Computed values

polar orthorhombic HfO2 (#29), Zr_Hf-C_O associate, charge -2, at a 4-fold site of O, C1 symmetry by HSE06 at r2SCAN's lattice => ⟨d(C–Hf)⟩ over 3 Hf neighbors of the defect C 2.111 Å
alpha-quartz SiO2, S_O-Hf_Si associate, charge +1, spin 1/2, about C1 symmetry, nucleus: O with 1 Si at 1.61 Å and 1 Hf at 1.89 Å, 2.9 Å from the atom with the most spin by DD-PBE0 on HSE06 geometries => ¹⁷O isotropic hyperfine coupling constant -4.65 MHz, anisotropic part b of the ¹⁷O hyperfine interaction (A∥ = a_iso + 2b) -2.59 MHz, ¹⁷O CQ -3.01 MHz, net spin within the atom's Voronoi cell 0.015 electrons
Ir(111) (clean surface), ordered monolayer of the carboxylic acid C12H24O3 (R-COOH → RCOO* + ½ H2, R = 11-hydroxyundecyl), 4.49 molecules per nm², 2 per cell by rev-vdW-DF2 (remark: this kind of calculation missed its lab check; such tilts were far too large) => average inclination of the tails to the substrate normal 41 degrees
TiSi2 (Fddd), dissolved Ca, rich limits set by the pure elements or spontaneous vacancies, ignoring other compounds by RPBE on r2SCAN geometries (remark: the same calculation in r2SCAN missed its lab check) => activation energy for Si-vacancy-mediated diffusion at equilibrium under Ti-rich conditions, referenced to the most stable site 1.91 eV, equilibrium Ea for Si-vacancy-assisted diffusion from the ground-state site, Si-rich 3.76 eV